Within DFT (LDA), Al4CO4 (Cmc21) (+1.5% uniaxial strain along [001], other dimensions held) is found to have a CBM effective mass of 0.39 mₑ.

C₆H₄N₂Se (P2₁/c, #14) (under an applied pressure of 1.5 GPa) was studied in r2SCAN+D3(BJ) (remark: doubtful: two programs disagree under rVV10), where its CBM effective mass equals 2.54 mₑ.

Within DFT-r2SCAN, lanthanum yttrium tantalum oxide (LaYTa₂O₈) (C2, #5) ((001) plane strained biaxially by +1%) (remark: doubtful) is found to have a CBM effective mass of 1.49 mₑ.

Cu₃TaS₃Te (R3m, #160) was studied in SCAN+rVV10, where its CBM effective mass equals 1.13 mₑ.

Within DFT-PBEsol, potassium silver bromide (K₂AgBr₇) (I4/mmm, #139) is found to have a CBM effective mass of 0.12 mₑ.

Within DFT-PBEsol, Li3NbS2Se2 (Cmm2) (+1.6% biaxial strain in the (100) plane, other dimensions held) is found to have a CBM effective mass of 1.75 mₑ.

InBN₂ (C2/m, #12) was studied in r2SCAN+rVV10, where its CBM effective mass equals 0.25 mₑ.

Cd2Al3GaTe8 (C2) was studied in mBEEF, where its CBM effective mass equals 0.54 mₑ.

Within DFT-r2SCAN, Sr₂TeSe₂ (I4/mmm, #139) (under an applied pressure of 3 GPa) is found to have a CBM effective mass of 0.31 mₑ.

cubic RbCdF3 (Pm-3m) was studied in DFT-HSE06, where its CBM effective mass equals 0.44 mₑ.

sodium calcium lutetium fluoride (NaCaLuF₆) (P3, #143) was studied in WC, where its CBM effective mass equals 0.52 mₑ.

Within rVV10, C₇H₈N₄Te (P2₁, #4) ((010) plane strained biaxially by -1%) (remark: doubtful) is found to have a CBM effective mass of 4.28 mₑ.